Calculated properties

According to DFT-r2SCAN, YSnSi (Cmcm) has a bulk resistivity times mean free path along the axis where the product is largest of 30.5 ×10⁻¹⁶ Ω m².

At the r2SCAN+U level, TlInTiF6 (Cm) shows an EFG Vzz (Ti) of -0.86 ×10²¹ V/m², an asymmetry parameter η of the Ti EFG tensor of 0.64, a Ti quadrupolar coupling magnitude of 5.13 MHz and a frequency of the uppermost Ti NQR line of 1.05 MHz.

According to DFT-r2SCAN, MnNi₇Bi₂As₂ (I4/mmm) has an average partial charge on manganese by Bader partitioning of 0.70 e, an average partial charge on nickel by Bader partitioning of -0.13 e, an average partial charge on bismuth by Bader partitioning of 0.26 e and an average partial charge on arsenic by Bader partitioning of -0.16 e.

At the DFT-HSE06 level, PbRuF5 (C2/c) shows a computed electronic band gap of 2.68 eV.

According to DFT-r2SCAN, Sc₂Ni₆C (Fm3̄m) has a Sc 3d partial density of states at the Fermi level per eV per Sc atom of 0.17, a Ni 3d partial density of states at the Fermi level per eV per Ni atom of 0.77 and a C 2p partial density of states at the Fermi level per eV per C atom of 0.62.

According to DFT-r2SCAN, TlY(BO₃)₂ (R3̄) has a mean atomic volume of 11.7 A^3/atom.

According to DFT-r2SCAN, NiCu₃ (Imm2) (remark: metallic, and in good metals electrons carry most of the heat) has a bulk-to-shear modulus ratio of 2.91, a longitudinal wave velocity of 5.30 km/s, a transverse sound velocity of 2.57 km/s, a mean acoustic wave velocity of 2.89 km/s, a Debye characteristic temperature of 385 K and a minimum lattice thermal conductivity of 1.2 W/m-K.

According to DFT-r2SCAN, Sc4BiSb2Se (P2/m) has an elastic stiffness constant C46 of 15.8 GPa.

At the DFT-r2SCAN level, PdIrSbO₆ (P3̄1c) shows a spin polarization at the Fermi level of 100 %.

According to DFT-r2SCAN, CsTl₂MgF₅ (Immm) has a 5p-projected electron count per Cs site in the occupied bands of 5.9, an occupied Cs 5p band centre relative to the VBM of -5.78 eV, a 6s-projected electron count per Tl site in the occupied bands of 1.8, an occupied Tl 6s band centre relative to the VBM of -2.15 eV, a 6p-projected electron count per Tl site in the occupied bands of 0.5 and an occupied Tl 6p band centre relative to the VBM of -2.62 eV.

At the DFT-r2SCAN level, CuMgO₂ (P2₁/m) shows an elastic stiffness constant C46 of -20.8 GPa.

According to DFT-r2SCAN, YNiSn (Pnma) has an unscreened plasma frequency of 3.50 eV, a Fermi velocity vF (rms) of 4.24 ×10⁵ m/s, a bulk resistivity × electron mean free path of 17.9 ×10⁻¹⁶ Ω m², a minimum plasma energy ħω_p of 3.07 eV, a maximum plasma frequency of 4.21 eV and a ρ0λ along the best axis of 12.0 ×10⁻¹⁶ Ω m².